We ran HSE06 on olivine-type MgCaGeO4 and found that its static dielectric constant ε0 is 7.6.
When orthorhombic LaN in Cmcm, No. 63 is calculated with r2SCAN, the static dielectric constant ε0 is 69.4.
We ran r2SCAN+D4 on orthorhombic ZnGeClF3 in Pmn2_1, No. 31 and found that its static dielectric constant ε0 is 18.6.
When monoclinic Na2RbB3O6 in Cc, No. 9 is calculated with r2SCAN, the static dielectric constant ε0 is 5.8.
We ran r2SCAN on trigonal Nb2ZnBa3O9 in P-3m1, No. 164 and found that its static dielectric constant ε0 is 52.2. In the lab, Nb2ZnBa3O9 (complex perovskite) shows a static permittivity of 41.1 (at microwave frequency).
We ran r2SCAN on tetragonal TiMgLi2O4 in I-4, No. 82 and found that its static dielectric constant ε0 is 6.7. In experiments on TiMgLi2O4 (phase not stated), the static permittivity is 17.25 (ceramic, microwave frequency).
We ran r2SCAN on tetragonal CuLa2LiO4 in P4/mmm, No. 123 and found that its static dielectric constant ε0 is 29.1.
When galenobismutite (Bi2PbS4) is calculated with r2SCAN, the static dielectric constant ε0 is 108.6.
When rhombohedral CsBrCl2 in R-3m, No. 166 is calculated with r2SCAN+rVV10, the static dielectric constant ε0 is 6.8.
When NaLiI2 in Pmn21 is calculated with r2SCAN, the static dielectric constant ε0 is 6.2.
When monoclinic IrSbAs in P2_1/c, No. 14 is calculated with r2SCAN, the static dielectric constant ε0 is 26.5.
We ran r2SCAN+rVV10 on rhombohedral BiTlCs2Cl6 in R-3, No. 148 and found that its static dielectric constant ε0 is 11.7.
We ran r2SCAN+rVV10 on tetragonal SrLiN in P4_2/mmc, No. 131 and found that its static dielectric constant ε0 is 12.3.
When orthorhombic ordered Zr0.5Ti0.5O2 in Cmm2, No. 35 is calculated with r2SCAN, the static dielectric constant ε0 is 38.6. In experiments on Zr0.5Ti0.5O2 (disordered (high-temperature form), Pbcn), the static permittivity is 42.4 (ceramic, at 8.3 GHz, 94% dense, quenched, cation-disordered).
When tetragonal AgNa2KBr4 in I-4m2, No. 119 is calculated with r2SCAN+rVV10, the static dielectric constant ε0 is 12.0.
We ran r2SCAN on rhombohedral CsTaB2O6 in R3m, No. 160 and found that its static dielectric constant ε0 is 8.4.